When YScIr in Pnma, #62 is calculated with DFT-r2SCAN, the DOS(EF) (with SOC) is 0.69 per eV per atom and the cohesive energy with SOC is 5.67 eV/atom.
We ran r²SCAN+rVV10 on SnTe5 in P2/m, #10 and found that its DOS(EF) (with SOC) is 0.41 per eV per atom.
We ran DFT-r2SCAN on PrPt4In in F-43m and found that its DOS(EF) (with SOC) is 0.48 per eV per atom.
When β-Sb2Te3 is calculated with r²SCAN+rVV10, the DOS(EF) (with SOC) is 0.29 per eV per atom.